Relaxed structures from a DFT study of interstitial H near the interface of SiO2 on GaN(1-100)

They can include metastable forms and reference structures, such as a clean host or a free molecule. Learned potentials proposed many of the starting structures, and made any amorphous part.

A periodic cell (Ga80H5N80O70Si35, net moment 1 μB), relaxed in r2SCAN:
270
Lattice="12.7344 0 0 0 10.3688 0 -0.7418 0.9081 25.2844" pbc="T T T"
N 10.901 4.708 0.385
Ga 10.911 2.732 0.583
N 4.582 4.849 0.623
Ga 10.938 7.939 0.647
Ga 1.399 8.046 0.613
N 10.855 9.893 0.629
N 1.47 10.035 0.59
Ga 1.409 2.798 0.678
N 7.721 4.619 0.687
N 1.404 4.751 0.658
Ga 7.743 8.022 0.691
Ga 4.599 2.889 0.8
Ga 4.556 8.07 0.809
N 4.627 10.024 0.819
Ga 7.739 2.705 0.942
N 7.702 9.991 0.893
Ga 12.525 0.241 1.493
Ga 9.347 5.367 1.543
Ga 12.49 5.425 1.465
N 12.515 2.191 1.56
Ga 2.972 5.483 1.596
N 9.348 7.315 1.615
N 12.552 7.378 1.577
Ga 9.352 0.214 1.72
Ga 2.991 0.287 1.693
N 2.986 2.237 1.674
N 9.413 2.16 1.715
Ga 6.176 5.432 1.657
N 2.927 7.425 1.669
N 6.167 7.375 1.68
Ga 6.153 0.272 1.837
N 6.118 2.212 1.827
N 12.507 4.785 3.337
Ga 12.513 2.823 3.409
N 2.975 4.81 3.428
N 9.352 4.774 3.408
Ga 12.533 8.007 3.421
N 12.53 9.97 3.365
Ga 9.377 2.822 3.518
Ga 2.969 2.855 3.501
N 6.156 4.802 3.49
Ga 2.944 8.026 3.504
Ga 6.162 8.001 3.524
Ga 9.354 7.971 3.461
N 9.354 9.928 3.518
N 2.969 9.982 3.495
Ga 6.152 2.853 3.607
N 6.151 9.95 3.606
Ga 1.354 5.427 4.336
Ga 10.95 5.418 4.341
Ga 1.354 0.248 4.369
Ga 10.966 0.222 4.377
N 1.358 2.204 4.372
N 7.779 2.186 4.441
N 10.966 2.178 4.404
Ga 4.548 5.443 4.401
Ga 7.772 5.421 4.388
N 1.357 7.379 4.408
N 4.543 7.388 4.422
N 7.767 7.365 4.415
N 10.959 7.367 4.381
Ga 4.541 0.247 4.46
Ga 7.773 0.227 4.452
N 4.539 2.201 4.454
Ga 1.363 2.832 6.214
Ga 10.943 2.826 6.233
N 1.365 4.787 6.187
N 4.557 4.793 6.237
N 7.761 4.782 6.228
N 10.938 4.782 6.193
Ga 1.37 8.015 6.249
Ga 10.955 8.005 6.228
N 1.368 9.97 6.211
N 10.951 9.959 6.22
Ga 4.551 2.84 6.272
Ga 7.767 2.829 6.268
Ga 4.545 8.015 6.268
Ga 7.758 8.007 6.255
N 4.544 9.966 6.277
N 7.758 9.959 6.275
N 2.949 2.191 7.148
Ga 2.949 5.43 7.137
Ga 6.162 5.425 7.146
Ga 9.358 5.417 7.144
Ga 12.519 5.423 7.14
N 6.162 2.192 7.164
N 9.357 2.188 7.18
N 12.521 2.187 7.155
N -0.201 7.374 7.2
N 2.951 7.382 7.205
N 6.149 7.375 7.168
N 9.365 7.369 7.155
Ga -0.206 10.601 7.155
Ga 2.945 10.605 7.166
Ga 6.149 10.605 7.163
Ga 9.363 10.602 7.154
Ga -0.223 2.83 8.978
Ga 2.956 2.832 8.968
Ga 6.161 2.837 8.99
Ga 9.341 2.83 9.015
N -0.22 4.786 8.989
N 2.95 4.79 8.975
N 6.164 4.79 8.991
N 9.351 4.78 8.993
Ga 6.138 8.014 9.004
Ga 9.367 8.014 8.981
N -0.207 9.96 8.993
N 2.95 9.966 9.003
N 6.141 9.963 8.993
N 9.349 9.968 8.992
Ga -0.181 8.012 9.05
Ga 2.95 8.02 9.061
N 1.366 2.17 9.871
N 4.563 2.182 9.874
N 10.932 2.195 9.942
Ga 4.551 5.44 9.872
Ga 7.763 5.405 9.917
Ga 10.931 5.408 9.934
Ga 1.367 5.451 9.908
N 7.763 7.358 9.869
Ga 1.371 10.574 9.945
Ga 4.546 10.591 9.913
Ga 7.735 10.622 9.875
Ga 10.943 10.606 9.901
N 7.738 2.208 9.956
N 4.548 7.389 9.99
N 10.949 7.362 9.954
N 1.392 7.395 10.093
Ga 1.374 2.865 11.641
Ga 7.764 8.039 11.643
Ga 4.548 2.848 11.664
N 1.354 4.829 11.728
N 4.555 4.805 11.684
N 4.526 9.965 11.747
N 7.717 9.981 11.689
N 10.942 9.953 11.726
Ga 7.708 2.833 11.806
Ga 10.939 2.841 11.769
N 7.776 4.778 11.79
N 10.907 4.791 11.798
Ga 4.563 8.027 11.848
Ga 10.955 8.009 11.761
N 1.37 9.931 11.788
Ga 1.408 8.006 12.02
N 2.949 2.231 12.54
N -0.172 2.145 12.634
N 9.333 2.148 12.647
Ga 6.139 5.391 12.637
N 6.248 7.345 12.631
Ga 9.323 10.586 12.588
N 6.09 2.154 12.745
Ga -0.218 5.365 12.744
Ga 2.978 5.419 12.657
N 9.324 7.415 12.669
Ga -0.22 10.54 12.707
Ga 2.953 10.617 12.732
Ga 6.127 10.555 12.677
Ga 9.337 5.432 12.752
N -0.274 7.317 12.947
N 3.105 7.371 13.146
H 9.362 2.424 13.629
Si 0.032 2.778 14.248
Si 2.895 2.873 14.175
O 2.882 4.461 14.171
O 5.994 4.454 14.195
O 6.121 9.553 14.218
O 9.221 9.767 14.201
H 2.871 10.303 14.215
Si 5.757 2.881 14.329
O -0.211 4.359 14.274
Si 6.369 7.975 14.27
Si 9.201 8.178 14.25
O -0.336 9.612 14.307
Si 12.117 8.059 14.533
O 9.446 4.961 14.557
O 1.501 2.319 14.802
O 4.284 2.381 14.846
Si 3.636 7.482 14.901
O 7.83 7.602 14.92
O 5.219 7.097 14.994
O 10.548 7.684 15.049
O 11.629 1.972 15.083
O 6.717 2.27 15.45
O 3.676 8.924 15.702
O 0.131 7.386 15.797
O 2.857 6.456 15.884
Si 9.386 4.647 16.101
H 10.13 6.761 16.38
Si 11.408 2.321 16.632
O 10.457 3.622 16.701
O 7.967 4.215 16.685
Si 7.273 2.759 16.868
O 9.773 6.071 17.032
O 8.267 1.539 17.146
O 0.086 2.719 17.281
Si 3.925 9.179 17.294
O 10.789 1.077 17.448
Si 0.163 7.645 17.4
Si 2.822 6.433 17.512
O 0.441 9.223 17.574
O 2.845 10.328 17.688
O 1.275 6.629 17.977
O 3.665 7.729 17.994
O 5.326 9.64 17.997
O 6.281 2.982 18.095
Si 9.36 1.105 18.21
O 3.439 5.109 18.197
O 11.52 7.358 18.218
Si 1.484 10.03 18.507
Si 10.184 6.616 18.678
Si 0.454 2.53 18.842
O 9.025 10.028 18.767
O 0.862 1.001 19.114
O 8.939 7.524 19.079
O 1.625 3.533 19.174
O 9.384 2.24 19.363
O 4.123 2.772 19.369
Si 3.116 4.028 19.372
Si 5.712 2.559 19.541
Si 5.638 9.851 19.602
O 11.927 2.949 19.738
O 1.838 9.013 19.682
O 6.055 1.022 19.85
Si 8.558 8.921 19.829
O 10.413 5.564 19.872
O 6.953 8.98 20.045
Si 10.597 2.385 20.436
O 4.322 9.546 20.514
O 6.343 3.437 20.748
O 3.196 4.645 20.848
Si 2.923 8.762 20.836
O 10.914 0.893 20.926
O 3.294 7.21 20.867
O 8.163 5.317 21.111
O 5.499 5.872 21.223
O 9.462 9.073 21.171
Si 9.754 5.072 21.323
O 10.106 3.501 21.488
Si 6.681 4.804 21.542
Si 3.898 5.901 21.538
O 12.079 8.975 21.769
Si 10.739 9.901 21.789
O 2.081 9.134 22.149
O 10.352 5.801 22.66
Si 0.6 9.283 22.799
O 3.481 5.828 23.105
O 0.326 10.871 23.104
O 6.711 4.681 23.155
O 10.526 10.436 23.284
O 2.637 0.901 23.83
O 8.213 11.053 23.806
O 8.276 6.599 23.903
O 5.433 11.089 23.874
Si 9.881 6.478 24.088
O 5.637 6.822 24.107
Si 6.906 5.859 24.249
O 0.557 8.422 24.155
Si 9.745 1.041 24.279
Si 1.102 1.293 24.258
O 10.095 2.606 24.342
O 10.433 7.944 24.342
O 0.785 2.855 24.352
Si 4.048 6.643 24.374
Si 6.865 1.181 24.54
Si 4.036 1.315 24.497
O 4.079 2.912 24.534
O 3.495 8.128 24.512
H 7.05 8.729 24.466
O 6.964 2.755 24.655
H 0.696 6.003 24.978

A periodic cell (Ga80H5N80O70Si35, charge +1), relaxed in r2SCAN:
270
Lattice="12.7344 0 0 0 10.3688 0 -0.7418 0.9081 25.2844" pbc="T T T"
N 10.885 4.69 0.416
Ga 10.904 2.717 0.586
N 4.565 4.84 0.618
Ga 10.931 7.926 0.647
Ga 1.391 8.04 0.602
N 10.849 9.879 0.649
N 1.461 10.03 0.597
Ga 1.402 2.791 0.683
N 7.701 4.607 0.688
N 1.391 4.744 0.666
Ga 7.735 8.013 0.689
Ga 4.589 2.882 0.797
Ga 4.548 8.06 0.802
N 4.62 10.014 0.826
Ga 7.729 2.696 0.942
N 7.696 9.983 0.899
Ga 12.519 0.232 1.492
Ga 9.329 5.356 1.538
Ga 12.477 5.418 1.465
N 12.51 2.182 1.573
Ga 6.162 5.424 1.644
Ga 2.963 5.478 1.59
N 9.339 7.305 1.624
N 12.548 7.37 1.587
Ga 9.345 0.205 1.721
Ga 2.983 0.28 1.689
N 9.404 2.15 1.723
N 2.979 2.231 1.683
N 2.918 7.419 1.673
N 6.157 7.367 1.684
Ga 6.146 0.264 1.834
N 6.109 2.204 1.831
N 12.506 4.782 3.349
Ga 12.511 2.82 3.41
N 2.971 4.809 3.434
N 9.347 4.771 3.417
Ga 12.533 8.004 3.42
N 12.53 9.968 3.376
Ga 9.375 2.818 3.516
Ga 2.967 2.853 3.5
N 6.152 4.8 3.491
Ga 2.941 8.024 3.499
Ga 6.159 7.997 3.519
Ga 9.351 7.967 3.46
N 9.352 9.925 3.527
N 2.967 9.981 3.501
Ga 6.15 2.851 3.603
N 6.15 9.947 3.611
Ga 1.352 5.427 4.335
Ga 10.947 5.417 4.34
Ga 1.354 0.248 4.367
Ga 7.772 0.227 4.45
Ga 10.965 0.221 4.376
N 1.357 2.204 4.383
N 7.777 2.186 4.449
N 10.964 2.178 4.414
Ga 4.546 5.442 4.396
Ga 7.769 5.42 4.383
N 1.355 7.378 4.417
N 4.54 7.387 4.427
N 7.764 7.365 4.422
N 10.959 7.367 4.391
Ga 4.541 0.247 4.454
N 4.538 2.201 4.46
Ga 1.366 2.837 6.216
Ga 10.947 2.831 6.234
N 1.367 4.793 6.197
N 4.56 4.798 6.241
N 7.767 4.787 6.233
N 10.944 4.787 6.202
Ga 1.374 8.019 6.247
Ga 10.96 8.009 6.228
N 1.372 9.975 6.218
N 10.957 9.963 6.228
Ga 4.557 2.844 6.27
Ga 7.773 2.833 6.266
Ga 4.549 8.02 6.263
Ga 7.763 8.011 6.252
N 4.55 9.97 6.279
N 7.764 9.963 6.281
Ga 2.953 5.435 7.135
Ga 6.168 5.431 7.142
Ga 9.363 5.423 7.146
Ga 12.522 5.428 7.145
N -0.21 2.194 7.168
N 2.954 2.198 7.153
N 6.168 2.199 7.166
N 9.365 2.195 7.189
N -0.195 7.381 7.213
N 2.955 7.387 7.208
N 6.152 7.382 7.17
N 9.371 7.375 7.16
Ga -0.201 10.608 7.153
Ga 2.953 10.613 7.157
Ga 6.156 10.611 7.159
Ga 9.368 10.608 7.152
Ga -0.214 2.842 8.986
Ga 2.971 2.844 8.966
Ga 6.176 2.848 8.986
Ga 9.354 2.842 9.019
N -0.214 4.798 9.003
N 2.957 4.801 8.981
N 6.176 4.8 8.989
N 9.365 4.792 9
Ga 6.15 8.024 9
Ga 9.376 8.022 8.98
N -0.196 9.971 9.001
N 2.964 9.973 8.998
N 6.154 9.973 8.992
N 9.362 9.977 8.997
Ga -0.173 8.021 9.055
Ga 2.966 8.028 9.054
N 1.381 2.183 9.878
N 4.576 2.194 9.87
Ga 4.568 5.449 9.868
Ga 7.774 5.418 9.92
Ga 1.375 5.458 9.913
N 7.773 7.371 9.864
Ga 1.394 10.588 9.925
Ga 4.56 10.605 9.906
Ga 7.746 10.635 9.873
Ga 10.949 10.621 9.897
N 7.754 2.22 9.953
N 10.945 2.21 9.964
Ga 10.936 5.419 9.952
N 4.558 7.4 9.986
N 10.961 7.374 9.962
N 1.407 7.404 10.095
Ga 1.412 2.886 11.644
Ga 7.776 8.052 11.641
Ga 4.578 2.861 11.661
N 1.366 4.845 11.742
N 4.576 4.817 11.677
N 4.537 9.974 11.736
N 7.735 9.996 11.684
N 10.958 9.963 11.737
Ga 7.731 2.852 11.803
Ga 10.95 2.87 11.793
N 7.792 4.793 11.78
N 10.913 4.816 11.828
Ga 4.588 8.038 11.842
Ga 10.948 8.012 11.767
N 1.4 9.929 11.777
Ga 1.448 8.002 12.01
N 2.979 2.243 12.539
N -0.134 2.157 12.64
Ga 6.161 5.401 12.647
N 6.261 7.358 12.619
Ga -0.187 10.591 12.578
Ga 9.323 10.607 12.602
N 6.118 2.161 12.719
N 9.353 2.169 12.665
Ga 3.009 5.425 12.652
N 9.327 7.447 12.662
Ga 2.986 10.633 12.735
Ga 6.142 10.57 12.666
Ga -0.207 5.349 12.773
Ga 9.321 5.461 12.801
N -0.236 7.343 12.944
N 3.106 7.377 13.114
H 9.353 2.444 13.651
Si 2.961 2.891 14.179
O 6.022 4.441 14.181
O 2.921 4.476 14.164
O 6.093 9.571 14.195
O 9.258 9.794 14.208
H 2.853 10.299 14.209
Si 0.104 2.741 14.282
Si 5.818 2.865 14.326
O -0.234 4.304 14.29
Si 6.369 7.998 14.264
Si 9.215 8.195 14.266
O -0.265 9.591 14.335
O 9.281 5.173 14.596
Si 12.123 7.934 14.552
O 1.583 2.337 14.83
O 4.338 2.375 14.832
Si 3.639 7.478 14.9
O 7.825 7.665 14.915
O 5.22 7.093 14.953
O 10.587 7.735 14.991
O 11.871 1.743 15.131
H 12.256 10.221 15.054
O 6.776 2.207 15.414
O 3.676 8.923 15.675
O 0.174 7.303 15.779
O 2.869 6.446 15.872
O 10.14 3.312 16.142
Si 9.273 4.681 16.125
Si 11.238 2.243 16.546
O 7.831 4.204 16.666
Si 7.205 2.739 16.883
O 10.651 0.916 17.241
O 8.107 1.494 17.322
O 9.812 5.691 17.267
Si 3.909 9.188 17.279
O -0.345 2.933 17.419
Si 0.132 7.549 17.412
Si 2.831 6.416 17.509
O 0.45 9.139 17.487
O 2.811 10.332 17.628
O 6.102 2.959 18.023
O 1.283 6.567 17.972
O 3.634 7.743 17.976
O 5.308 9.645 17.972
Si 9.347 1.063 18.207
O 3.485 5.111 18.192
O 11.51 7.293 18.218
Si 1.435 10.023 18.422
Si 10.158 6.491 18.63
Si 0.355 2.569 18.834
O 0.71 1.001 18.862
O 1.646 3.472 18.925
O 9.062 10.041 18.89
O 8.954 7.491 19.041
O 9.639 2.303 19.207
Si 3.071 4.026 19.344
Si 5.681 2.551 19.526
O 4.087 2.789 19.498
Si 5.642 9.841 19.58
O 1.803 9.09 19.662
O 6.048 1.015 19.828
Si 8.563 8.845 19.836
O 12.097 2.909 20.046
O 10.438 5.592 19.964
O 6.944 8.95 20.012
Si 10.638 2.383 20.487
O 4.308 9.552 20.479
O 6.407 3.418 20.695
O 2.989 4.696 20.803
O 3.264 7.236 20.849
Si 2.897 8.79 20.804
O 10.788 0.865 20.979
O 8.128 5.361 21.139
O 5.4 5.775 21.187
O 9.426 8.98 21.221
Si 9.722 5.068 21.336
O 10 3.473 21.485
Si 6.654 4.79 21.516
Si 3.803 5.888 21.502
O 12.059 8.972 21.769
Si 10.684 9.85 21.809
O 2.06 9.15 22.128
O 10.327 5.735 22.714
Si 0.581 9.288 22.786
O 6.674 4.675 23.139
O 3.432 5.827 23.087
O 0.306 10.875 23.107
O 10.515 10.368 23.326
O 2.626 0.888 23.841
O 8.211 11.042 23.819
O 8.257 6.592 23.939
O 5.428 11.079 23.884
Si 9.863 6.449 24.105
O 5.613 6.809 24.106
O 0.553 8.427 24.15
Si 6.882 5.842 24.236
Si 9.747 1.015 24.285
Si 1.091 1.287 24.255
O 10.111 2.578 24.358
O 0.785 2.851 24.363
Si 4.021 6.631 24.352
O 10.437 7.905 24.369
Si 6.862 1.175 24.54
Si 4.028 1.304 24.497
O 4.074 2.9 24.539
O 3.474 8.116 24.514
H 7.037 8.716 24.467
O 6.962 2.749 24.658
H 0.682 5.99 24.984

A periodic cell (Ga80H5N80O70Si35, charge +1), relaxed in r2SCAN:
270
Lattice="12.7344 0 0 0 10.3688 0 -0.7418 0.9081 25.2844" pbc="T T T"
N 10.904 4.719 0.402
Ga 10.912 2.744 0.593
N 4.583 4.848 0.63
Ga 1.396 8.053 0.616
N 10.854 9.906 0.646
N 1.468 10.042 0.598
Ga 1.411 2.804 0.685
N 7.725 4.619 0.685
N 1.404 4.758 0.668
Ga 7.743 8.027 0.691
Ga 10.938 7.952 0.655
Ga 4.599 2.89 0.802
Ga 4.557 8.07 0.805
N 4.627 10.023 0.824
Ga 7.737 2.707 0.945
N 7.703 9.996 0.898
Ga 12.525 0.249 1.498
Ga 9.345 5.374 1.542
Ga 12.491 5.434 1.471
N 12.516 2.199 1.57
Ga 2.976 5.487 1.597
N 9.347 7.321 1.623
N 12.551 7.386 1.589
Ga 9.349 0.222 1.726
Ga 2.991 0.29 1.693
N 2.987 2.24 1.682
N 9.412 2.166 1.722
Ga 6.18 5.433 1.653
N 2.927 7.429 1.672
N 6.167 7.376 1.683
Ga 6.152 0.274 1.837
N 6.118 2.214 1.832
N 12.508 4.792 3.346
Ga 12.514 2.83 3.413
N 2.976 4.815 3.435
N 9.351 4.781 3.413
Ga 12.534 8.014 3.426
N 12.531 9.978 3.373
Ga 9.375 2.828 3.519
Ga 2.971 2.859 3.502
N 6.158 4.806 3.491
Ga 2.946 8.03 3.503
Ga 6.162 8.004 3.523
Ga 9.353 7.976 3.465
N 9.353 9.934 3.525
N 2.97 9.987 3.499
Ga 6.152 2.857 3.607
N 6.151 9.953 3.609
Ga 1.356 5.434 4.337
Ga 10.948 5.424 4.343
Ga 10.965 0.228 4.379
Ga 1.356 0.254 4.369
N 1.359 2.21 4.377
N 7.779 2.19 4.446
N 10.965 2.185 4.408
Ga 4.552 5.447 4.4
Ga 7.772 5.426 4.389
N 1.359 7.384 4.413
N 4.545 7.391 4.427
N 7.766 7.37 4.421
N 10.959 7.373 4.388
Ga 7.771 0.232 4.453
Ga 4.543 0.251 4.458
N 4.54 2.205 4.458
Ga 1.363 2.838 6.214
Ga 10.941 2.832 6.233
N 1.365 4.794 6.191
N 4.561 4.797 6.24
N 7.762 4.786 6.231
N 10.937 4.788 6.197
Ga 1.373 8.021 6.248
Ga 10.955 8.011 6.231
N 1.369 9.976 6.213
N 10.95 9.965 6.223
Ga 4.554 2.843 6.273
Ga 7.766 2.832 6.268
Ga 4.549 8.019 6.268
Ga 7.758 8.011 6.257
N 4.548 9.969 6.277
N 7.758 9.962 6.277
N 2.949 2.196 7.145
Ga 2.953 5.433 7.136
Ga 9.356 5.421 7.149
Ga 12.518 5.428 7.14
N 6.163 2.195 7.167
N 9.357 2.192 7.181
N 12.519 2.193 7.153
Ga 6.166 5.427 7.152
N -0.198 7.38 7.202
N 2.954 7.385 7.205
N 6.151 7.377 7.176
N 9.365 7.372 7.157
Ga -0.206 10.607 7.151
Ga 2.949 10.611 7.16
Ga 6.151 10.606 7.165
Ga 9.361 10.606 7.153
Ga -0.227 2.837 8.973
Ga 2.957 2.836 8.963
Ga 6.163 2.835 8.992
Ga 9.337 2.832 9.015
N -0.223 4.794 8.988
N 2.954 4.794 8.974
N 6.169 4.789 8.997
N 9.349 4.782 8.996
Ga -0.182 8.019 9.048
Ga 6.145 8.012 9.013
Ga 9.365 8.015 8.982
N -0.207 9.966 8.988
N 2.955 9.968 8.993
N 6.145 9.962 8.994
N 9.348 9.969 8.989
Ga 2.96 8.024 9.056
N 1.363 2.178 9.859
N 4.559 2.18 9.864
N 10.929 2.201 9.937
Ga 4.558 5.436 9.878
Ga 7.766 5.401 9.936
Ga 10.926 5.411 9.938
Ga 1.368 5.455 9.899
N 7.769 7.355 9.878
N 10.95 7.365 9.946
Ga 1.377 10.583 9.928
Ga 4.548 10.588 9.911
Ga 7.737 10.617 9.882
Ga 10.94 10.612 9.895
N 7.739 2.204 9.956
N 4.55 7.385 9.991
N 1.399 7.4 10.08
Ga 1.368 2.874 11.629
Ga 4.54 2.839 11.658
N 1.355 4.838 11.715
N 4.559 4.797 11.688
Ga 7.778 8.023 11.663
Ga 10.949 8.016 11.749
N 4.524 9.949 11.738
N 7.725 9.967 11.691
N 10.939 9.959 11.714
Ga 7.704 2.822 11.812
Ga 10.927 2.848 11.766
N 7.784 4.767 11.805
N 10.902 4.797 11.799
N 1.378 9.937 11.76
Ga 4.579 8.014 11.853
Ga 1.415 8.018 11.996
N 2.935 2.227 12.521
N 9.331 2.142 12.649
N -0.178 2.164 12.614
N 6.257 7.316 12.633
Ga 9.325 10.577 12.602
N 6.074 2.123 12.711
Ga -0.219 5.372 12.735
Ga 2.979 5.409 12.651
Ga 6.144 5.356 12.669
N 9.344 7.412 12.684
Ga 6.128 10.531 12.67
Ga -0.213 10.569 12.663
Ga 2.954 10.615 12.723
Ga 9.341 5.427 12.798
N -0.257 7.336 12.898
N 3.098 7.361 13.123
H 9.365 2.42 13.631
Si 0.019 2.785 14.239
Si 2.873 2.867 14.161
O 6.005 4.369 14.199
O 2.87 4.455 14.161
O 6.105 9.527 14.203
O 9.228 9.755 14.209
H 2.863 10.28 14.2
Si 5.736 2.798 14.318
O -0.197 4.371 14.259
Si 6.377 7.954 14.274
Si 9.233 8.162 14.281
O -0.295 9.66 14.258
Si 12.156 8.109 14.462
O 9.476 5.048 14.596
O 1.482 2.311 14.785
O 4.245 2.35 14.823
Si 3.631 7.461 14.894
O 7.842 7.598 14.922
O 5.213 7.069 14.974
O 10.629 7.735 15.046
O 11.615 1.981 15.065
O 6.618 2.025 15.404
O 0.272 7.472 15.686
O 3.665 8.897 15.699
O 2.849 6.431 15.874
Si 9.296 4.649 16.133
O 7.871 3.993 16.405
Si 11.377 2.339 16.615
O 10.418 3.618 16.672
Si 7.226 2.582 16.78
H 10.831 7.329 16.791
O 8.234 1.393 17.128
O 0.06 2.726 17.274
O 9.35 5.831 17.272
Si 0.183 7.61 17.284
Si 3.855 9.161 17.3
O 10.781 1.074 17.423
Si 2.783 6.395 17.499
O 2.712 10.267 17.641
O 11.281 7.209 17.683
O 0.29 9.143 17.702
O 1.198 6.565 17.935
O 6.28 2.893 18.033
O 3.579 7.711 17.997
O 5.231 9.649 18.025
Si 9.36 1.084 18.2
O 3.389 5.083 18.192
Si 1.401 9.99 18.543
Si 9.933 6.461 18.614
Si 0.418 2.511 18.834
O 9.084 10.027 18.831
O 0.77 0.965 19.112
O 8.923 7.556 19.14
O 1.633 3.454 19.185
O 9.37 2.259 19.317
O 4.153 2.792 19.383
Si 3.103 4.004 19.383
Si 5.742 2.559 19.511
Si 5.604 9.863 19.62
O 11.905 2.959 19.734
O 1.821 8.993 19.708
O 6.046 1.024 19.869
O 10.475 5.649 19.894
Si 8.542 8.946 19.879
O 6.929 8.999 20.042
Si 10.561 2.406 20.417
O 4.297 9.566 20.546
O 6.417 3.463 20.68
O 3.16 4.655 20.844
O 10.856 0.924 20.949
O 3.303 7.217 20.892
Si 2.911 8.762 20.865
O 8.185 5.381 21.088
O 5.491 5.851 21.215
O 9.415 9.098 21.242
Si 9.775 5.118 21.321
O 10.079 3.537 21.459
Si 6.712 4.82 21.509
Si 3.893 5.891 21.541
O 12.056 9.004 21.768
Si 10.711 9.928 21.811
O 2.06 9.133 22.17
O 10.367 5.812 22.679
Si 0.576 9.296 22.805
O 6.756 4.684 23.125
O 3.482 5.809 23.111
O 0.322 10.886 23.108
O 10.54 10.449 23.316
O 2.635 0.902 23.839
O 8.217 11.063 23.818
O 8.283 6.612 23.921
O 5.433 11.089 23.88
Si 9.887 6.491 24.1
O 5.64 6.805 24.102
Si 6.917 5.852 24.237
O 0.533 8.434 24.163
Si 9.747 1.057 24.294
Si 1.101 1.301 24.261
O 10.094 2.622 24.355
O 0.789 2.864 24.362
Si 4.05 6.633 24.372
O 10.439 7.955 24.358
Si 6.864 1.188 24.542
Si 4.035 1.316 24.499
O 4.079 2.912 24.539
O 3.498 8.118 24.514
H 7.044 8.729 24.468
O 6.952 2.762 24.658
H 0.696 6.006 24.987
